A Cl atom (bonded to Si; Cl-Si 2.03 Å; one of 2 alike) of intact adsorbed Si2Cl6 on bare monoclinic-phase HfO2 (001) substrate (coverage 0.95 per nm²) was studied in r²SCAN on r²SCAN+rVV10 geometries (remark: the surface is metastable, as it has a lower form; at best metastable, as a reacted form is lower), where its Bader effective charge of chlorine in the ground state equals -0.72 e, its final-state Bader charge of Cl, including the core-hole charge equals 0.03 e, its core-hole-induced increase in the adsorbate's Bader electron count (overestimates CT) equals 0.20 and its peak-to-peak variation of the initial-state chlorine 2p3/2 shift among like atoms equals 0.32 eV.